DFT results

Crystal, Symmetry, Case, Functional, Remark, Defect formation enthalpy ΔH_f [eV]
orthorhombic IrCo3Si2, "Pmc2_1, #26", "neutral Ir on the Co site (IrCo) (next to 4 Si), 24-atom simulation cell, with respect to the elemental phases", HSE06 hybrid DFT, doubtful: it includes the strain energy of another functional's geometry, -0.56